LaPt3Ga2 (space group P6/mmm), ε_biax = +2% in the (0001) plane; MACE-MPA-0 (machine-learned potential); energy relative to the unstrained cell: 9.877 meV/atom; mean in-plane stress, positive in tension: 4.043 GPa
B2 silver chloride; PBEsol; computed band gap: 0.56 eV; vs expt.: AgCl (Fm-3m): band gap 3.2 eV (298 K)